{"compound": "BiAgSbS4", "space_group": "Imma, No. 74", "method": "r²SCAN+rVV10", "average Bader volume of Ag [Å3]": 22.8, "average Bader volume of Bi [Å3]": 21.7, "average Bader volume of Sb [Å3]": 18.1, "average Bader volume of S [Å3]": 27.5}
{"compound": "Nb2Fe3Ir intermetallic", "space_group": "P63/mmc, No. 194", "method": "r2SCAN meta-GGA", "average Bader volume of Nb [Å3]": 14.5, "average Bader volume of Fe [Å3]": 12.2, "average Bader volume of Ir [Å3]": 20.0}
{"compound": "Sc3As2P", "space_group": "P-3m1, No. 164", "method": "r2SCAN meta-GGA", "average Bader volume of Sc [Å3]": 10.9, "average Bader volume of As [Å3]": 29.5, "average Bader volume of P [Å3]": 28.0}
{"compound": "indium uranium bromide (InUBr6)", "space_group": "R-3, No. 148", "method": "r²SCAN+U", "average Bader volume of In [Å3]": 30.9, "average Bader volume of U [Å3]": 18.9, "average Bader volume of Br [Å3]": 40.6}
{"compound": "NaPuW2O8", "space_group": "I-4", "method": "r²SCAN+U", "average Bader volume of Na [Å3]": 8.3, "average Bader volume of Pu [Å3]": 17.4, "average Bader volume of W [Å3]": 10.0, "average Bader volume of O [Å3]": 14.3}
{"compound": "CaSeO3", "space_group": "P21/c, No. 14", "method": "r2SCAN meta-GGA", "average Bader volume of Ca [Å3]": 12.0, "average Bader volume of Se [Å3]": 14.3, "average Bader volume of O [Å3]": 14.9}
{"compound": "Al2Ir2Co2FeTi", "space_group": "P-4m2, No. 115", "method": "r2SCAN meta-GGA", "average Bader volume of Ti [Å3]": 8.7, "average Bader volume of Fe [Å3]": 10.2, "average Bader volume of Co [Å3]": 13.4, "average Bader volume of Ir [Å3]": 24.3, "average Bader volume of Al [Å3]": 5.1}
{"compound": "zirconium rhodium germanide (Zr3Rh4Ge4)", "space_group": "Immm, No. 71", "method": "r2SCAN meta-GGA", "average Bader volume of Zr [Å3]": 14.2, "average Bader volume of Rh [Å3]": 17.9, "average Bader volume of Ge [Å3]": 16.8}
{"compound": "Lu5Tl3 intermetallic", "space_group": "P63/mcm, No. 193", "method": "r2SCAN meta-GGA", "average Bader volume of Lu [Å3]": 19.9, "average Bader volume of Tl [Å3]": 38.4}
{"compound": "IrPdAl2 intermetallic", "space_group": "P4/mmm, No. 123", "method": "r2SCAN meta-GGA", "average Bader volume of Ir [Å3]": 24.1, "average Bader volume of Pd [Å3]": 20.8, "average Bader volume of Al [Å3]": 5.3}
{"compound": "VPt6Ag intermetallic", "space_group": "P4/mmm, No. 123", "method": "r2SCAN meta-GGA", "average Bader volume of V [Å3]": 8.9, "average Bader volume of Pt [Å3]": 16.4, "average Bader volume of Ag [Å3]": 13.6}
{"compound": "strontium telluride (Sr6Te5)", "space_group": "C2/m, No. 12", "method": "r²SCAN+rVV10", "average Bader volume of Sr [Å3]": 23.4, "average Bader volume of Te [Å3]": 54.0}
{"compound": "Nb3PoAt7", "space_group": "P3m1, No. 156", "method": "r²SCAN+rVV10", "average Bader volume of Nb [Å3]": 17.0, "average Bader volume of Po [Å3]": 36.8, "average Bader volume of At [Å3]": 42.3}
{"compound": "Ag2ZnGeS4", "space_group": "Pmn21", "method": "r2SCAN meta-GGA", "average Bader volume of Ag [Å3]": 21.8, "average Bader volume of Zn [Å3]": 13.3, "average Bader volume of Ge [Å3]": 13.0, "average Bader volume of S [Å3]": 25.4}
{"compound": "Sc3ZrPt2 intermetallic", "space_group": "Pmc21, No. 26", "method": "r2SCAN meta-GGA", "average Bader volume of Sc [Å3]": 11.8, "average Bader volume of Zr [Å3]": 16.8, "average Bader volume of Pt [Å3]": 35.0}
{"compound": "Ag3OF", "space_group": "P21/c, No. 14", "method": "r2SCAN meta-GGA", "average Bader volume of Ag [Å3]": 17.1, "average Bader volume of O [Å3]": 11.4, "average Bader volume of F [Å3]": 12.4}
{"compound": "Sc4InSnN", "space_group": "Cmcm", "method": "r2SCAN meta-GGA", "average Bader volume of Sc [Å3]": 12.2, "average Bader volume of In [Å3]": 39.9, "average Bader volume of Sn [Å3]": 40.9, "average Bader volume of N [Å3]": 14.3}
{"compound": "cobalt nickel zinc carbide (Co2NiZnC)", "space_group": "P4/mmm, No. 123", "method": "r2SCAN meta-GGA", "average Bader volume of Co [Å3]": 10.7, "average Bader volume of Ni [Å3]": 10.8, "average Bader volume of Zn [Å3]": 12.1, "average Bader volume of C [Å3]": 8.0}
{"compound": "In7Sn4Bi intermetallic", "space_group": "C2/m, No. 12", "method": "r2SCAN meta-GGA", "average Bader volume of In [Å3]": 25.7, "average Bader volume of Sn [Å3]": 29.3, "average Bader volume of Bi [Å3]": 32.7}
{"compound": "LaZn intermetallic", "space_group": "Pmma, No. 51", "method": "r2SCAN meta-GGA", "average Bader volume of La [Å3]": 25.6, "average Bader volume of Zn [Å3]": 26.5}
{"compound": "potassium mercury zinc selenide (K2HgZn2Se4)", "space_group": "C2/m, No. 12", "method": "r²SCAN+rVV10", "average Bader volume of K [Å3]": 21.7, "average Bader volume of Hg [Å3]": 22.9, "average Bader volume of Zn [Å3]": 14.1, "average Bader volume of Se [Å3]": 34.5}
{"compound": "CdMn2(P2O7)2", "space_group": "P-1", "method": "r²SCAN+U", "average Bader volume of Cd [Å3]": 15.2, "average Bader volume of Mn [Å3]": 7.9, "average Bader volume of P [Å3]": 2.8, "average Bader volume of O [Å3]": 14.8}
{"compound": "potassium sodium iridium oxide (K2Na2IrO4)", "space_group": "P21/c, No. 14", "method": "r2SCAN meta-GGA", "average Bader volume of K [Å3]": 19.7, "average Bader volume of Na [Å3]": 8.2, "average Bader volume of Ir [Å3]": 22.1, "average Bader volume of O [Å3]": 16.1}
{"compound": "tungsten molybdenum oxide (WMo2O6)", "space_group": "P42/mnm, No. 136", "method": "r²SCAN+U", "average Bader volume of W [Å3]": 8.6, "average Bader volume of Mo [Å3]": 12.3, "average Bader volume of O [Å3]": 12.3}
{"compound": "scandium titanium boride (ScTiB3)", "space_group": "Cmcm, No. 63", "method": "r2SCAN meta-GGA", "average Bader volume of Sc [Å3]": 9.0, "average Bader volume of Ti [Å3]": 10.0, "average Bader volume of B [Å3]": 10.7}
{"compound": "NaCd2ScCl8", "space_group": "P2/m", "method": "r²SCAN+rVV10", "average Bader volume of Na [Å3]": 8.7, "average Bader volume of Cd [Å3]": 16.0, "average Bader volume of Sc [Å3]": 9.7, "average Bader volume of Cl [Å3]": 29.8}
{"compound": "infinite-layer SrCuO2", "space_group": "P4/mmm", "method": "r2SCAN meta-GGA", "average Bader volume of Sr [Å3]": 15.4, "average Bader volume of Cu [Å3]": 12.0, "average Bader volume of O [Å3]": 12.6}
{"compound": "Cr2Pd9Sb", "space_group": "P4/mmm", "method": "r2SCAN meta-GGA", "average Bader volume of Cr [Å3]": 10.9, "average Bader volume of Pd [Å3]": 16.1, "average Bader volume of Sb [Å3]": 16.6}
{"compound": "C9H8O2S", "space_group": "P21, No. 4", "method": "r²SCAN+rVV10", "average Bader volume of C [Å3]": 12.1, "average Bader volume of H [Å3]": 5.8, "average Bader volume of O [Å3]": 17.8, "average Bader volume of S [Å3]": 6.8}
{"compound": "copper indium aluminum telluride (Cu2InAlTe4)", "space_group": "I-4, No. 82", "method": "r²SCAN+rVV10", "average Bader volume of Cu [Å3]": 17.0, "average Bader volume of In [Å3]": 24.1, "average Bader volume of Al [Å3]": 8.8, "average Bader volume of Te [Å3]": 40.0}
{"compound": "CuS", "space_group": "F-43m", "method": "r2SCAN meta-GGA", "average Bader volume of Cu [Å3]": 12.5, "average Bader volume of S [Å3]": 21.9}
{"compound": "CdGaCl5", "space_group": "C2/c", "method": "r²SCAN+rVV10", "average Bader volume of Cd [Å3]": 16.3, "average Bader volume of Ga [Å3]": 11.0, "average Bader volume of Cl [Å3]": 32.3}